Compound	Space group	Method	Remark	Mean altermagnetic spin-splitting energy calculated with the HSE06 hybrid functional [eV]
copper beryllium oxide (Cu2BeO3)	P-4m2	HSE06	-	0.272
TaTcO4	I41md	HSE06	-	0.210
SrCaScRuO6	P21	HSE06	-	0.023
lead copper oxide (PbCu6O8)	Fm-3m	a test of r²SCAN's magnetic order (no splitting calculated)	-	0.000
YCrS3	Pnma	a test of r²SCAN's magnetic order (no splitting calculated)	-	0.000
CuV2O6	P-1	a test of r²SCAN+U's magnetic order (no splitting calculated)	not an altermagnet	0.000
V12Si5O24	C2	HSE06	-	0.037
nickel oxide (NiO)	P63/mmc	HSE06	-	0.105
iron(III) selenide (Fe2Se3)	Imm2	a test of r²SCAN's magnetic order (no splitting calculated)	-	0.000
zinc iron vanadium oxide (ZnFeVO5)	C2/c	HSE06	-	0.066
Ba5Ru2O10	P63/mmc	a test of r²SCAN's magnetic order (no splitting calculated)	not an altermagnet	0.000